According to r²SCAN, Bi3O4Cl [C2/c] has a net magnetic moment of 0.00 μB per atom.
At the HSE06 level, CaGaO(BO3) [Ccc2] shows a formation energy of -2.60 eV per atom.
According to the study of adsorption in HSE06+D4 (starting from r²SCAN's structures), the (001) surface of O$_{7}$Sr$_{3}$Zr$_{2}$ [I4/mmm, #139] has an adsorption energy of F by HSE06+D4 of 0.686 eV.
According to r²SCAN+rVV10, against HSE06's band edges, interstitial Al in In4AsP3 [P-43m] has a defect's deepest level, from the nearer band edge of 0.44 eV.
At the r²SCAN level, Fe$_{4}$Si$_{7}$Ti$_{4}$ [I4/mmm, #139] shows a bulk modulus of 168 GPa.
At the HSE06 level, CrNi$_{8}$O$_{16}$Zn$_{7}$ [C2/m, #12] shows a net magnetic moment of 0.00 μB per atom.
At the r²SCAN level, the (11-22) surface of CLu$_{5}$Si$_{3}$ [P6$_{3}$/mcm, #193] shows a work function of 3.36 eV.
According to PBEsol, the (001) surface of C$_{2}$TiV$_{2}$ [Immm, #71] has a work function of 2.65 eV.
According to HSE06, Mg$_{2}$MnO$_{6}$W [R3, #146] has a computed band gap of 3.07 eV.
According to r²SCAN+rVV10, CdO$_{3}$Zn$_{2}$ [Cmc2$_{1}$, #36] has a formation energy of -1.51 eV per atom.
At the the study of a defect (r²SCAN+rVV10, against HSE06's band edges, with one trapped carrier's self-interaction removed) level, bismuth at the selenium position (BiSe) in ordered CdTe$_{0.75}$Se$_{0.25}$ [P-43m, #215] shows a defect's formation energy in mid-gap, under the growth that favours it of 1.03 eV.
According to r²SCAN, Pt15Sc16RhO56 [R-3m] has a density of 8.05 g/cm³, an energy above competing phases of 5 meV/atom and a cohesive energy of 5.72 eV/atom.
According to HSE06+D3, silicon monoselenide [Cmc2$_{1}$, #36] has a net magnetic moment of 0.00 μB per atom.
At the r²SCAN+rVV10 level, NaTiO(AsO4) [No. 14] shows a shear modulus of 51 GPa and a Young's modulus of 130 GPa.
According to DD-r²SCANH with spin-orbit coupling, Ag$_{2}$GeO$_{6}$Te [R3, #146] has a computed band gap of 2.84 eV.
According to r²SCAN, antiperovskite CInTi$_{3}$ [Pm-3m, #221] has a shear modulus of 99 GPa and a Young's modulus of 245 GPa.
According to r²SCAN+rVV10, the (001) surface of Bi$_{2}$Cs$_{3}$In$_{2}$ [Immm, #71] has a work function of 1.68 eV.
At the r²SCAN level, the (111) surface of Sr2SnO4 [Pbam] shows an ionization potential of 4.14 eV.
At the r²SCAN+rVV10 level, MgGe2B2O8 [P-1] shows a volume of 9.4 Å³ per atom.
According to RPBE, the (101) surface of CaCuRh [Imma, #74] has an adsorption energy of whole CO2 in RPBE of -1.54 eV.
At the r²SCAN0 level, Ca7Mg24InO32 [Fmmm] shows a density of 3.74 g/cm³ and an energy above competing phases of 141 meV/atom.
According to r²SCAN+rVV10, the (021) surface of Ag$_{3}$Pd$_{2}$Y$_{3}$ [Cmcm, #63] has a surface energy of 1.32 J/m².
At the DD-RSH-CAM with spin-orbit coupling level, BaCa$_{2}$O$_{3}$ [P-3m1, #164] shows a computed excess of the least direct gap over the band gap by DD-RSH-CAM of 0.20 eV.
At the r²SCAN level, O$_{32}$Sr$_{23}$TiZr$_{4}$ [Cmmm, #65] shows a shear modulus of 58 GPa and a Young's modulus of 145 GPa.
According to r²SCAN, the (110) surface of In$_{2}$IrLi [Fm-3m, #225] has a surface energy of 0.98 J/m².
According to PBEsol, BN$_{3}$Zr$_{4}$ [Pm-3m, #221] has a shear modulus of 159 GPa and a Young's modulus of 390 GPa.
At the r²SCAN+rVV10 level, Hf$_{5}$Te$_{4}$ [I4/m, #87] shows a volume of 23.8 Å³ per atom.
According to r²SCAN, Cl$_{4}$Gd$_{2}$S [C2/c, #15] has a bulk modulus of 51 GPa.
At the evGW0 from r²SCAN level, orthorhombic potassium magnesium chloride shows a least direct gap by evGW0 of 8.65 eV.
At the r²SCAN level, Ga$_{2}$GeNa$_{2}$S$_{6}$ [Fdd2, #43] shows a net magnetic moment of 0.00 μB per atom.
According to r²SCAN, Pd$_{3}$Rb$_{2}$Se$_{4}$ [Fddd, #70] has a shear modulus of 9 GPa and a Young's modulus of 25 GPa.
At the PBEsol level, CuHf$_{2}$Si$_{4}$ [Cmcm, #63] shows a volume of 15.2 Å³ per atom.